Simulation summary

formula & symmetry & system & functional & remark & result \\
\hline
amorphous multicomponent oxide with In, Ga and Zn cations in a mole ratio of 1:3:6 & - & Zn atom (neighbours O at 1.90, 1.96, 2.03 and 2.06 Å; nearest metal Ga at 2.75 Å; 2.36 Å from the defect) at interstitial H (charge +1; as a hydroxyl; nearest metals Zn at 2.4 Å, Zn at 2.4 Å, Zn at 2.6 Å, Ga at 2.8 Å and Zn at 2.8 Å) & r²SCAN & such values missed their lab check; a learned potential made the glass; includes a lasting rearrangement of the glass; the sign means little, as η is near 1 & quadrupole coupling C_Q of ⁶⁷Zn 23.4 MHz; field-gradient asymmetry η 0.93 \\
hexagonal La2O3 & - & Ni_La center, spin magnetic moments of 2 and 1 μB in charge states -1 and -2, respectively, metastable in charge state -2 & r²SCAN & it has rearranged away from the named sites; such energies were too low in their lab check & vertical photoionization energy (electron release from charge -2) 2.68 eV \\
amorphous Ga2O3 (a-Ga2O3) & - & O atom (bonded to 3 Ga at 1.82 to 2.00 Å) (the higher in coupling of 2 such), non-defective cell, melt-quench realization 7 & HSE06 on r²SCAN geometries & such values missed their lab check; a learned potential made the glass & quadrupole coupling C_Q of ¹⁷O 6.76 MHz \\
wurtzite AlN & P63mc & Be on Al's site next to Y on Al's site, charge 0, spin 1/2, about C1 symmetry, nucleus: N with 1 Be at 1.83 Å, 2 Al at 1.92 to 1.94 Å and 1 Y at 2.19 Å, with the most spin & HSE & - & net p spin on the atom (in its PAW sphere) 0.454 electrons \\
the reaction SiHCl3* → SiCl3* + H* on Si-terminated NiSi2(111) precovered with 8.7 Cl per nm² & - & 1.15 nm² cell & harmonic transition-state theory on rev-vdW-DF2 & this method missed its lab check on clean surfaces' barriers; the surface itself rearranges; the barrier may be too high, as the path starts above the reactants' lowest state; the layer rearranges into a higher form than its reference, and a lower one may exist; may be too fast, as any rise to the separated fragments isn't counted & log10 of the forward rate constant in s⁻¹ (200 °C) -14.5; log10 of the forward rate constant in s⁻¹ (300 °C) -9.8; log10 of the forward rate constant in s⁻¹ (400 °C) -6.4 \\
Pd monomer on bare ZrN(100) & - & - & transition-state theory on rev-vdW-DF2 with r²SCAN+rVV10's prefactor & the same calculation in r2SCAN+rVV10 missed its lab check on barriers; the program warned about an electronic state; only a scale, as the barrier is under 3 kT & rate per path of hopping in the easiest direction (400 °C) 7.3e+10 s⁻¹ \\
V_Ge near the SiO2/Si0.5Ge0.5(001) interface with Si0.5Ge0.5 coherently strained to Si & - & 6.2 Å deep in Si0.5Ge0.5 from interface 2, site coordinated by 2 Ge and 2 Si & HSE & one site in one model; a nearby site is lower; a lower state of another sort isn't counted; not converged with the cell's size; this method missed its lab check & effective correlation energy U (charge -2) 0.82 eV \\
Mo & Im-3m & ordered alloy with Li on 1 of 16 Mo sites, neutral Mo15Li cell of symmetry Pm-3m, in tension along [100], other stresses relaxed & r²SCAN & - & strain energy (at 1% tensile strain) 1.7 meV/atom; strain energy (at 2.5% tensile strain) 10.1 meV/atom; strain energy (at 5% tensile strain) 38.1 meV/atom; strain energy (at 7.5% tensile strain) 79.7 meV/atom; strain energy (at 10% tensile strain) 131.7 meV/atom; strain energy (at 12.5% tensile strain) 190.4 meV/atom \\
gaseous Mo(dmae) & - & name: (2-dimethylaminoethoxo)molybdenum & binary-encounter-Bethe (BEB) theory on G0W0 levels//ωB97X-D3(BJ) & not checked against measurements & total electron-impact ionization cross section at 8 eV 0.826 Å²; total electron-impact ionization cross section at 10 eV 2.09 Å²; total electron-impact ionization cross section at 12 eV 3.65 Å²; total electron-impact ionization cross section at 15 eV 6.08 Å²; total electron-impact ionization cross section at 20 eV 10.7 Å²; total electron-impact ionization cross section at 30 eV 17.1 Å² \\
a single B adatom on monolayer 1T-SnS2 & - & - & r²SCAN+rVV10 & may depend on the cell and k-mesh & distance to the nearest S atom (at the easiest hop's saddle) 1.76 Å; height above the clean surface's outermost atom (at the easiest hop's saddle) 0.24 Å; Bader charge (at the easiest hop's saddle) 1.51 e; magnitude of its Hirshfeld spin moment (at the easiest hop's saddle) 0.00 μB \\
a-InGaZnO (In:Ga:Zn = 3:1:2) with one O atom replaced by F & - & mean across sites & HSE06 + transition-state theory with r²SCAN prefactors & a learned potential made the glass; not checked against measurements; a lower hop is often missed; one hop doesn't show how mobile it is & log10 of the lowest-barrier hop's rate per second (charge +1, F moves to another place, at 100 °C) -3.5; log10 of the lowest-barrier hop's rate per second (charge +1, F moves to another place, at 250 °C) 1.0; log10 of the lowest-barrier hop's rate per second (charge +1, F moves to another place, at 400 °C) 3.6 \\
S substituting for Cu at the Σ5 (210)[001] symmetric tilt grain boundary in fcc Cu & - & one S atom per 0.14 nm² of boundary, pulled along its normal at 0 K with the lateral lattice held, 30-site bicrystal 3.6 Å across at its narrowest with boundaries 12 Å apart & GGA-PBEsol & not checked against measurements; less sure, as a step didn't converge; a rearranged structure's, as it gave way in part first, so it may depend much on the loading steps; usually a few % past an instability & ideal tensile strength (the highest normal stress) 12.4 GPa \\
excess carbon atom in a-Ta75Si25 & - & average over structural realizations, tunnelling omitted & r²SCAN + harmonic transition-state theory & not checked against measurements; the glass itself settled at a site, which makes this unsure; a most stable site has a host atom moved to another place, and a lower one may have been missed; for H in metallic glasses such barriers are mostly above the measured ones; a learned potential made the glass; may be off by several orders of magnitude & log10 of the diffusivity in m²/s (25 °C) -50.5; log10 of the diffusivity in m²/s (100 °C) -41.7; log10 of the diffusivity in m²/s (400 °C) -25.9 \\
GaMe3 adsorbed on hydroxylated α-Al2O3(0001), with 5.1 terminal OH and 5.1 bridging OH per nm² & - & adsorbed without dissociation, 0.73/nm² & r²SCAN+rVV10 & - & net Bader charge on the adsorbate -0.03 e; vacuum level shift on adsorption 0.15 eV \\
conversion of adsorbed N2O to adsorbed NO plus adsorbed nitrogen on Rh(111) covered beforehand by 1.3 hfac per nm² & - & 1.57 nm² cell, hfac: hexafluoroacetylacetonate & r²SCAN+rVV10//rev-vdW-DF2 & the same calculation in rev-vdW-DF2 missed its lab check on clean surfaces' barriers; the slab's lower magnetic state isn't used & activation barrier from the adsorbed reactant 0.16 eV; reverse activation barrier from the separately adsorbed products 2.22 eV; energy of the transition state relative to the gas-phase reactant -0.52 eV \\
clean Pt(111) slab & - & etch step CF4(g) → CF3 (on 1 Pt) + F (on 1 Pt) (CF4 breaking its C-F bond), 1.07 nm^2 surface supercell & RPBE//r²SCAN+rVV10 & not checked against measurements; its electronic state is in doubt & adsorption energy before reaction (negative if bound) 0.18 eV; reaction energy (from the separated reactants to the product) 1.10 eV \\
sinoite (Si2N2O) & - & C_N–V_N, charge +2, atom: C with 3 Si at 1.70 to 1.81 Å, part of the defect & PBEsol ΔSCF on r²SCAN geometries & such values missed their lab check & core-level C 1s binding-energy shift (relative to C on N's site at charge -1) 3.01 eV \\
amorphous InGaZnO4 (a-InGaZnO4) & - & O atom (bonded to 1 In and 2 Ga; 2.67 Å from the defect) at an O vacancy holding one H (charge -1; as H on metal; the missing O was bonded to 2 In, 1 Ga and 1 Zn; nearest metals In at 1.8 Å, Zn at 1.9 Å, Ga at 2.3 Å, In at 2.6 Å and Zn at 3.0 Å) & r²SCAN & such values missed their lab check; a learned potential made the glass; it may ionize in a larger cell; metals trap two of the electrons, and in HSE06 such forms are almost never as stable as charge +1 & quadrupole coupling C_Q of ¹⁷O 6.11 MHz; field-gradient asymmetry η 0.67 \\
β-phase Si3N4 (0001) surface with areal densities of 6.0 NH2/nm² and 6.0 NH/nm² & - & band of the twist of CH2 bonded to C and Si (mixed with the rock of CH3 bonded to C; the lower in wavenumber of 2 such; one mode per cell) at the reacting site after the step N-H* + Si(nPr)Cl3 → N-Si(nPr)Cl2* + HCl, supercell cross-section 1.5 nm² & GGA-PBEsol & not checked against measurements; the product may have lower forms; rough, from few k-points & infrared intensity (per cell, summed over both in-plane directions) 7.9 km/mol \\
dissociation of adsorbed CH3OH into adsorbed CH2OH and H on Ru(10-15) with 1.8 preadsorbed Cp ligands per nm² & - & cell cross-section 1.69 nm^2 & harmonic transition-state theory on optB88-vdW//rev-vdW-DF2 & the same calculation in rev-vdW-DF2 missed its lab check on clean surfaces' barriers; the barrier may be too high, as the path starts above the reactants' lowest state; any barrier to entering the layer is left out & log10 of the reaction probability per collision from the gas (300 °C, if the layer doesn't block it) -2.9 \\
Si(100)-(2×1), with one I on each dimer atom & - & etch step (*Si)2(*SiI)SiI + F2(g) → (*Si)2SiIF + *SiIF (F2 breaking the Si-Si dimer bond), 1.18 nm² cell & r²SCAN+rVV10 & a ligand bridges two atoms, which the equation doesn't show; includes the strain of a crowded layer & zero-point correction to the reaction energy (from the separated reactants to the product) 0.06 eV \\
4-layer GaS with AbbA BccB CaaC BccB stacking & - & stacking sequence read from the bottom up, capital letters denote anions & DFT-LDA & not checked against measurements & spacing between the facing atomic planes of layers 1 and 2 (from the bottom) 3.016 Å; spacing between the facing atomic planes of layers 2 and 3 (from the bottom) 3.013 Å; spacing between the facing atomic planes of layers 3 and 4 (from the bottom) 3.016 Å \\
α-cristobalite SiO2(101) with a single-silanol density of 4.9 nm⁻² & - & band of the Si-O stretch of OH bonded to Hf and Si (one mode per cell) at the reacting site after the step Hf-O-H* + SiMe3(NMe2) → Hf-O-SiMe3* + HNMe2 (earlier: HfCl4 binds at O-H and loses Cl as HCl, then H2O replaces the grafted group's Cl with OH, releasing HCl (three times)), supercell cross-section 1.6 nm² & rev-vdW-DF2 & such values missed their lab check in r2SCAN+rVV10; another conformer than in r2SCAN+rVV10; the product may have lower forms & harmonic wavenumber 824 cm-1 \\
amorphous In-Ga-Zn oxide (In:Ga:Zn = 1:1:2) & - & O atom (bonded to 1 Ga and 3 Zn at 1.90 to 2.07 Å), defect-free, quenched sample 8 & HSE06 on r²SCAN geometries & such values missed their lab check; a learned potential made the glass; the sign means little, as η is near 1 & quadrupole coupling C_Q of ¹⁷O -3.56 MHz \\
V_O in a-In-Mg-Zn-O (In:Mg:Zn = 3:1:2) & - & mean over sites, E_F = E_CBM, vs. ½O2 & HISS & a learned potential made the glass; not checked against measurements; some of its traps are shallow in r2SCAN, and may ionise in a larger cell & formation energy (charge 0) 3.59 eV \\
N vacancy near the interface of SiO2 on the polar faces of GaN & - & 0.7-Å depth in GaN relative to interface 2, (000-1) (N-polar) GaN face adjoining SiO2, bonded to 3 Ga plus 1 Si atoms & HSE & one site in one model; the defect moves or rebonds away from this site & net spin moment (charge state +2) 1 μB; shortest distance across the vacancy, Si-Ga (charge state +2) 3.02 Å; largest Hirshfeld spin of one atom, on Ga (charge state +2) 0.30 μB \\
gaseous SiH3(CF3) & - & name: (trifluoromethyl)silane & binary-encounter-Bethe (BEB) theory on G0W0 levels//ωB97X-D3(BJ) & not checked against measurements & electron-impact ionization rate coefficient (Maxwellian electrons, kT = 2 eV) 5.2e-17 m³/s; electron-impact ionization rate coefficient (Maxwellian electrons, kT = 3 eV) 6.9e-16 m³/s; electron-impact ionization rate coefficient (Maxwellian electrons, kT = 5 eV) 6.6e-15 m³/s; electron-impact ionization rate coefficient (Maxwellian electrons, kT = 10 eV) 4.6e-14 m³/s \\
SiO2 on the (0001) and (000-1) surfaces of 4H-SiC & - & Si atom (bonded to 3 C at 1.85 to 1.88 Å; 2.0 Å from the defect's centre; 3.2 Å into the 4H-SiC from the interface at the Si face (0001) of 4H-SiC) at a C vacancy (charge +2; 3.8 Å into the 4H-SiC from the interface at the Si face (0001) of 4H-SiC) in a stack & HSE06 ΔSCF & atoms' shifts narrowly missed their lab check; one small model of the interface; the frozen core made Si's shifts 12% too large in test molecules & core-level Si 2p binding-energy shift (relative to the mean line inside the 4H-SiC without the defect) 1.17 eV \\
amorphous In-Zn oxide (In:Zn = 2:1) & - & In atom (bonded to 5 O; 2.57 Å from the defect) at interstitial H (charge +1; as a hydroxyl; nearest metals Zn at 2.4 Å, In at 2.6 Å, In at 2.8 Å, In at 2.9 Å and In at 3.0 Å) & HSE06 on r²SCAN geometries & such values missed their lab check, which had only other elements; a learned potential made the glass; the structure isn't a minimum in HSE06 & quadrupole coupling C_Q of ¹¹⁵In -48 MHz \\
CH3CHCHC(CH3)O* → CH3CCHC(CH3)O* + H* on Al/Ru-terminated RuAl(110) & - & - & harmonic transition-state theory on r²SCAN+rVV10//rev-vdW-DF2 & the same calculation in rev-vdW-DF2 missed its lab check on barriers; the slab's lower magnetic state isn't used & log10 of the forward rate constant in s⁻¹ (200 °C) 10.0; log10 of the forward rate constant in s⁻¹ (300 °C) 10.6; log10 of the forward rate constant in s⁻¹ (400 °C) 11.0; log10 of the backward rate constant in s⁻¹ (300 °C, per site at unit coverages) 7.3; log10 of the reaction probability per collision from the gas (300 °C) 0.0 \\
CuAl2 & I4/mcm & randomly placed Mo atoms on Al sites, 6.2 per 100 lattice sites, or 9% of the Al sites & r²SCAN on PBEsol geometries & - & rough share of the projected density of states at the Fermi level (on Cu) 38 %; rough share of the projected density of states at the Fermi level (on Al) 24 %; rough share of the projected density of states at the Fermi level (on Mo) 38 % \\
h-BN & P63/mmc & N_B–V_B, at the measured lattice, charge -2, spin 1/2, about C1 symmetry, nucleus: B with 3 N at 1.42 to 1.52 Å, 2.55 Å from the atom with the most spin & PBEsol on HSE06 geometries & - & isotropic ¹¹B hyperfine coupling a 2.47 MHz; axial ¹¹B hyperfine coupling b (A∥ = a + 2b) -1.33 MHz; quadrupole coupling eQVzz/h of ¹¹B 3.43 MHz; net spin on the atom (in its Voronoi cell) 0.030 electrons \\